Calculated properties

According to DFT (r2SCAN), amorphous SiO2/largely crystalline HfO2 with an oxide layer of 50% Mo and 50% Ta (remark: a learned potential made the glass; the threshold shift missed its lab check) has a V_t shift of -0.384 V and an energy difference ΔE per cation relative to the parent oxide crystal of 0.056 eV.